Computed values

With rev-vdW-DF2, we obtain for an adlayer of MoCp on Mo(321) (1.67 nm² cell) (remark: at best metastable in rev-vdW-DF2) a work function (3.0 per nm²) of 3.66 eV and a mean Bader charge per adsorbate (3.0 per nm²) of -0.20 e.
Calculations on oxygen interstitial in a-InGaZnO<sub>4</sub> (at a site where it rests at charge 0 as a peroxide ion, with O bonded to Zn at 2.05 Å, Ga at 2.07 Å, and O bonded to Ga at 1.95 Å, Zn at 2.10 Å, In at 2.28 Å, Fermi level at the conduction band minimum, against ½O2) with DD-PBE0 (remark: a learned potential made the glass; not checked against measurements, and a related check on crystals missed; one site in one model) yield a formation energy (charge 0) of 1.11 eV and a formation energy (charge -2) of -1.98 eV.
With r²SCAN+rVV10, we obtain for CF4 adsorbed on β-Si3N4(0001) with 6.0 NH2 and 6.0 NH per nm² (coverage 0.67 per nm², intact) a shortest nonbonded distance from adsorbate F to surface H of 2.49 Å and a largest change in C-F bond length on adsorption of -0.010 Å.
Calculations on an O atom (in C5O5W; bonded to C; one of 3 alike) of reacted W(CO)6 (split into C5O5W (on Ru) and CO (on Ru)) on uncovered (0001) face of ruthenium (coverage 0.99 per nm²) with PBEsol ΔSCF on r²SCAN+rVV10 geometries (remark: its lab check passed, but had no case like this; other products may be lower) yield a core-level O 1s binding energy (from the Fermi level, calibrated to one measured line) of 532.08 eV.
With ωB97M-V//ωB97X-D3(BJ), we obtain for gaseous IrCl(PF3) (name: chloro(trifluorophosphine)iridium) (remark: not a one-electron transition, so may not be a spectrum's first strong band) a Ir 5d share of the orbital emptied by vertical ionization of 52 %, a Cl 3p share of the orbital emptied by vertical ionization of 41 % and a root-mean-square radius of the orbital emptied by vertical ionization of 1.7 Å.
Calculations on Cu at the Si position (Cu<sub>Si</sub>) in α-quartz SiO<sub>2</sub> [P3<sub>2</sub>21] (charge -1, spin 1, about C2 symmetry, nucleus: Si with 4 O at 1.60 to 1.62 Å, 5.91 Å from the atom with the most spin, mean of 2 alike) with DD-PBE0 on HSE06 geometries (remark: the isotropic part lacks core polarization) yield an isotropic ²⁹Si hyperfine coupling a of -0.51 MHz and an axial ²⁹Si hyperfine coupling b (A∥ = a + 2b) of -0.13 MHz.
Calculations on an O atom (neighbours Ga at 1.84 Å (which has 4 O), Ga at 1.93 Å (6 O), Ga at 1.93 Å (5 O); 3.26 Å from the defect) at an O vacancy (charge 0; the missing O was bonded to 1 In and 3 Ga; nearest metals Ga at 1.3 Å, In at 2.2 Å, Ga at 2.4 Å, Ga at 3.0 Å and In at 3.5 Å) in amorphous In-Ga oxide (In:Ga = 1:5) with r²SCAN (remark: such values missed their lab check; a learned potential made the glass; the sign means little, as η is near 1) yield a quadrupole coupling C_Q of ¹⁷O of -4.41 MHz and a field-gradient asymmetry η of 0.94.
With HSE06 on r²SCAN geometries, we obtain for an O atom (bonded to 2 In and 1 Zn; 2.66 Å from the defect) at interstitial H (charge -1; as a hydroxyl; nearest metals In at 2.6 Å, In at 2.6 Å, Zn at 2.7 Å, In at 2.7 Å and Zn at 2.7 Å) in amorphous In-Zn mixed oxide with a molar In-to-Zn ratio of 1:1 (remark: such values missed their lab check; a learned potential made the glass; the structure isn't a minimum in HSE06; it may ionize in a larger cell; metals trap two of the electrons, and in HSE06 such forms are almost never as stable as charge +1; includes a lasting rearrangement of the glass; the sign means little, as η is near 1) a quadrupole coupling C_Q of ¹⁷O of 4.92 MHz.
With r²SCAN+rVV10//rev-vdW-DF2, we obtain for the reaction (Cp)* → cyclo[CCHCHCHCH]* + H* on Al/Ni-terminated NiAl(110) precovered with 12.8 Al per nm² (0.94 nm² cell) (remark: not checked against measurements; the surface itself rearranges) a reaction energy (each species adsorbed separately) of 0.45 eV.
Calculations on Ta(NH2)(HF) adsorbed on N-terminated ε-TaN(10-11) with RPBE//rev-vdW-DF2 (remark: the same calculation in rev-vdW-DF2 missed its lab check; some starts fell apart, so it may be short-lived) yield a formation energy (against Ta(s), HF(g), NH3(g) and H2(g)) of -0.37 eV.
With ωB97M-V//ωB97X-D3(BJ), we obtain for the gas-phase dissociative electron attachment e⁻ + SnH2Me2 → SnH2Me + CH3⁻ (remark: not checked against measurements) a thermochemical threshold energy at 0 K of 2.90 eV.
Calculations on Au interstitial migration in 4H-SiC (path: the lowest for long-range travel within one plane, charge +1) with r²SCAN (remark: a rival form or path lies close; not checked against measurements) yield a migration volume (positive if pressure raises the barrier) of 2.6 Å³, a slope of the migration barrier with tensile biaxial strain in the (001) plane of -144 meV/%, a slope of the migration barrier with tensile strain under uniaxial stress along [100] (minimum over orientations) of -113 meV/% and a slope of the migration barrier with tensile strain under uniaxial stress along [100] (maximum over orientations) of 40 meV/%.